Computed values

[r²SCAN] Hf5Co2Au (I4/mcm, tetragonal): electrons per atom (filled shells, Hf 5d) = 3.1, band centre from the Fermi level (filled shells, Hf 5d) = -2.17 eV, electrons per atom (filled shells, Co 3d) = 7.9, band centre from the Fermi level (filled shells, Co 3d) = -2.11 eV, electrons per atom (filled shells, Au 5d) = 9.4, band centre from the Fermi level (filled shells, Au 5d) = -5.75 eV
[r2SCAN+rVV10] C26H38CuN4O8 (P1, triclinic): electrons per atom (filled shells, N 2p) = 3.0, band centre from the valence band top (filled shells, N 2p) = -6.94 eV, electrons per atom (filled shells, H 1s) = 0.7, band centre from the valence band top (filled shells, H 1s) = -5.51 eV, electrons per atom (filled shells, Cu 3d) = 9.3, band centre from the valence band top (filled shells, Cu 3d) = -2.05 eV
[r2SCAN+U] NaIn2MoF8 (C2/m, monoclinic): electrons per atom (filled shells, In 5s) = 0.8, band centre from the valence band top (filled shells, In 5s) = -3.87 eV, electrons per atom (filled shells, In 5p) = 0.8, band centre from the valence band top (filled shells, In 5p) = -3.45 eV, electrons per atom (filled shells, Mo 4d) = 3.8, band centre from the valence band top (filled shells, Mo 4d) = -2.63 eV
[r²SCAN] Mg14ZnSn (P-6m2, hexagonal): electrons per atom (filled shells, Zn 3d) = 10, band centre from the Fermi level (filled shells, Zn 3d) = -7.36 eV, electrons per atom (filled shells, Sn 5s) = 1.9, band centre from the Fermi level (filled shells, Sn 5s) = -7.53 eV, electrons per atom (filled shells, Sn 5p) = 4.1, band centre from the Fermi level (filled shells, Sn 5p) = -3.01 eV
[r2SCAN+U] KIn2PuBr6 (R3): electrons per atom (filled shells, K 3p) = 6.0, band centre from the valence band top (filled shells, K 3p) = -12.99 eV, electrons per atom (filled shells, In 5s) = 1.9, band centre from the valence band top (filled shells, In 5s) = -2.26 eV, electrons per atom (filled shells, In 5p) = 0.7, electrons per atom (filled shells, Pu 6d) = 1.8
[r²SCAN] BaAgPdF6 (P1, triclinic): electrons per atom (filled shells, F 2p) = 5.7, band centre from the valence band top (filled shells, F 2p) = -3.71 eV
[r²SCAN] Fr4Sr3F10 (I4/mmm, tetragonal): electrons per atom (filled shells, F 2p) = 5.8, band centre from the valence band top (filled shells, F 2p) = -0.75 eV
[r2SCAN+rVV10] TlGeF3 (P21/m, monoclinic): electrons per atom (filled shells, Tl 6s) = 1.9, band centre from the valence band top (filled shells, Tl 6s) = -2.80 eV, electrons per atom (filled shells, Tl 6p) = 0.5, band centre from the valence band top (filled shells, Tl 6p) = -3.77 eV, electrons per atom (filled shells, Ge 4s) = 1.5, band centre from the valence band top (filled shells, Ge 4s) = -4.53 eV